Calculated properties

Within DFT-PBEsol, EuAgAl3 (I4mm) is found to have a lowest zone-centre optic mode frequency (negative when imaginary) of 86.40 cm-1. Within SevenNet-l3i5+D3(BJ) (machine-learned potential), Sr2NiH4 (I4/mmm) is found to have a lowest zone-centre optic mode frequency (negative when imaginary) of 81.21 cm-1.